Calculated properties

We ran an optimally tuned hybrid (PBE-based) on Zn$_2$GeSe$_4$ (I$\bar{4}$2m, no. 121) and found that its tuned share of exact exchange at short range is 31.2 % and its spread of the Wannier function that it's tuned on is 2.91 Å².

When MgZnSi$_2$P$_4$ (Pc, no. 7) is calculated with an optimally tuned hybrid (PBE-based), the tuned share of exact exchange at short range is 26.3 % and the spread of the Wannier function that it's tuned on is 2.94 Å².